| formula | symmetry | case | method | result |
|---|---|---|---|---|
| BiCuBa | P63/mmc | pressure: 1 GPa | BLYP | DOS near EF (about ±0.2 eV) 0.113 states/eV per atom |
| ZnAgCa | C2/m | -0.75% (001) biaxial strain | DFT-PBEsol | DOS near EF (about ±0.2 eV) 0.554 states/eV per atom; strain energy Es 0.880 meV per atom; mean in-plane normal stress in the tension-positive convention -0.686 GPa |